Calculated properties

cobalt platinum palladium germanide CoPt2PdGe4 (Pm) by PBEsol → density of states within about 0.2 eV of the Fermi level 0.332 states/eV per atom
Pt3Sn (Pmmn), on the lattice of Ni3Sn by r²SCAN → density of states within about 0.2 eV of the Fermi level 0.293 states/eV per atom